Simulation summary

Formula & Space group & System & Method & Result \\
\hline
MoTeSe & R3m & - & PBE+D3(BJ) & density 7.697 g/cm³; mean distance to the nearest neighbour 2.596 Å; lattice constant a 3.393 Å; lattice constant c 19.63 Å; mean distance from Te to its 3 nearest neighbours 2.713 Å \\
TiHfO$_4$ & Pmma, no. 51 & superlattice period 2 + 2 & GGA-PBE & mean distance from Hf to its 6 nearest neighbours 2.075 Å \\